Computed values

Calculations on the reaction Rh(acac)(cod)* + O* → Rh(cod)* + CH3C(O)2CHC(CH3)O* on Rh(111) precovered with 5.1 O per nm² (1.57 nm² cell, acac: acetylacetonate, cod: 1,5-cyclooctadiene) with rev-vdW-DF2 (remark: the barrier may be far too high, as the path may not begin at the reactant's lowest pose; the barrier may be too low, as DFT didn't follow the whole path; DFT didn't follow the whole path) yield a Rh-O distance in the transition state (breaking bond) of 2.12 Å, a C-O distance in the transition state (forming bond) of 2.23 Å, a magnitude of the transition state's imaginary frequency (rigid slab) of 250 cm-1, a net Bader charge on the adsorbate in the transition state of -0.62 e and a zero-point correction to the forward barrier of -0.04 eV.